Crystal & Functional & Remark & Segregation energy from its most stable site in bulk Ru (negative if bound) [eV] \\
\hline
diffusion of F along the (20$\bar{2}$1)[1$\bar{2}$10] symmetric tilt GB in hcp Ru & DFT (PBEsol) & the same calculation in r2SCAN missed its lab check & -1.66 \\